Computed values

The reaction Si4H10(g) → Si2H5* + Si2H5* (dissociative adsorption) at two neighbouring rebonded atoms at a step's foot (bare Si and bare Si) on otherwise H-covered Si(001)-2×1 with rebonded SB steps (4.73 nm² cell) was studied in rev-vdW-DF2//r²SCAN+rVV10 (remark: not checked against measurements), where its E_ads of the unreacted molecule (negative = bound) equals -0.94 eV and its reaction energy relative to the separated reactants equals -2.82 eV.
Within HSE06-D3(BJ)//r²SCAN+rVV10, the reaction O-H* + HfCp2Cl2 → O-Hf(C5H5)2Cl* + HCl (first ligand exchange) on α-cristobalite SiO2(101) with 4.9 single silanols per nm² (1.63 nm² cell) (remark: not checked against measurements) is found to have an E_ads of the unreacted molecule (negative = bound) of -1.02 eV, an energy change on going from the separated reactants to the separated products of -0.39 eV, a reaction energy at the most stable site found, from separated reactants to separated products of -0.63 eV, a reaction energy from separated reactants to adsorbed products, before desorption of -0.91 eV and an energy required to desorb the gaseous product of 0.53 eV.